{"compound": "amorphous Si₃N₄, surface groups: 4.3 NH₂/nm² + 4.3 NH/nm²", "system": "reaction [C5H7O2]* + Ru(EtCp)(dmpd) → dmpd* + [C5H7O2]Ru(EtCp) (Ru(EtCp)(dmpd) = (2,4-dimethylpentadienyl)(ethylcyclopentadienyl)ruthenium) at a full inhibitor layer of acetylacetone (enol) (bound by Hacac + NH2* → C5H7O2* + NH3; 3.4 per nm²), 1.16 nm² cell, gas at 10 Pa", "method": "transition-state theory on rev-vdW-DF2//r2SCAN+rVV10", "remark": "not checked against measurements; a structure isn't fully relaxed; from a constrained structure, not a true saddle; its edge-sharing tetrahedra may be unusually reactive; one patch of a glass that a learned potential made; the final products' energy is unknown; the slab has a lower form; with estimated vibrations", "log10 of the net rate per site in s⁻¹ at 150 °C, ignoring competing reactions": -90.7, "log10 of the net rate per site in s⁻¹ at 250 °C, ignoring competing reactions": -73.5, "log10 of the net rate per site in s⁻¹ at 350 °C, ignoring competing reactions": -61.8}
{"compound": "pseudomorphic Pd overlayer on Mo(110)", "method": "RPBE", "remark": "the same calculation in r2SCAN+rVV10 missed its lab check on wetting; this method wrongly makes the bulk metal magnetic", "per-atom energy of deposited monolayer 1 relative to the unstrained bulk metal (negative if the film wets the substrate) [eV]": -0.80, "layer-resolved formation energy per atom, ML 2, relative to unstrained bulk metal [eV]": 0.03, "layer-resolved formation energy per atom, ML 3, relative to unstrained bulk metal [eV]": 0.12, "surface energy change Δγ at 1 ML, with the film metal referenced to its bulk [J/m²]": -1.79}
{"compound": "cubic AlMo₃", "space_group": "Pm-3n, no. 223", "system": "free-standing (100) slab, 0.19 nm thick,, 1 atomic layer, both faces Al/Mo-terminated", "method": "PBEsol on rescaled r2SCAN geometries", "remark": "functionals differ widely on its moments", "maximum magnetic moment per atomic site [μ_B]": 0.52, "lowest signed atom-resolved magnetic moment (positive along the largest moment) [μ_B]": -0.52, "net total of the atom-resolved magnetic moments (3-atom cell) [μ_B]": 0.00}
{"compound": "CH₃CCHC(CH₂)O* → CH₃CCHC(CH)O* + H* on Mo(321)", "method": "r2SCAN+rVV10//rev-vdW-DF2", "remark": "the same calculation in rev-vdW-DF2 missed its lab check", "energy barrier for the surface reaction from the adsorbed initial state [eV]": 0.82}
{"compound": "the aqueous cleavage of the Si-Si bond of Si(SiH3)F2-SiH3 (a cluster model of silicon) by HF", "system": "6 further explicit waters, etchant at 1 mol/L, associative path", "method": "B3LYP-D4/C-PCM", "remark": "this method missed its lab check; B3LYP-D4 and ωB97M-V disagree, so the saddle may be misplaced", "increase in Gibbs energy at 25 °C across the pair of points setting the barrier in ωB97M-V [kJ mol⁻¹]": 106.4}
{"compound": "bare W(110) surface", "system": "reaction MoO2Cl2 → MoO2Cl2* (between the inhibitors) at a full inhibitor layer of pyridine (bound by pyridine → C5H4N* + ½ H2; 4.7 per nm²), less one molecule per cell,, 1.48 nm² cell", "method": "optB88-vdW//r2SCAN+rVV10", "remark": "not checked against measurements; the inhibitors move aside, over an unknown barrier; the top may be a constrained point on the way into the layer", "ETS − E(separated reactants) [eV]": -1.29, "transition-state energy relative to the adsorbed state [eV]": 0.76}
{"compound": "an O vacancy near the interface of amorphous Al2O3 on amorphous In3GaZn2O8", "system": "1.7 Å into the amorphous In3GaZn2O8 from interface 2, total charge 0, reaction: the O vacancy + H2 → 2 H on its cations", "method": "r2SCAN + transition-state theory with a kT/h prefactor", "remark": "one path at one site in one model; an end point may not be fully relaxed; not checked against measurements", "log10(kf/s⁻¹) with zero-point energy correction at 125 °C": 0.2, "log10(kf/s⁻¹) with zero-point energy correction at 400 °C": 5.6, "log10(k_reverse [s⁻¹]) at 125 °C, incl. ZPE": -0.2, "log10(k_reverse [s⁻¹]) at 400 °C, incl. ZPE": 5.4}
{"compound": "InGaZnO₄ (amorphous, low density, 5.24 g/cm³)", "system": "O atom (bonded to 2 In and 1 Ga; 3.81 Å from the defect) at an O vacancy holding one H (charge +1; as H on metal; the missing O was bonded to 1 In, 1 Ga and 1 Zn; nearest metals Ga at 1.5 Å, Zn at 2.4 Å, In at 3.3 Å, Zn at 3.4 Å and Zn at 3.4 Å)", "method": "HSE06 on r2SCAN geometries", "remark": "such values missed their lab check; a learned potential made the glass", "¹⁷O quadrupole coupling constant (C_Q) [MHz]": 5.85}